DFT results

The (110) surface of Y3Cu2 in Cmmm (12.7 Å film) was studied in r2SCAN, where its DOS within ~0.2 eV of EF equals 1.002 states/eV per atom.

Within r2SCAN+SOC, the (010) surface of Cd2ZnS2Te in Cm (4.1 Å film) is found to have an ionization potential of 6.00 eV.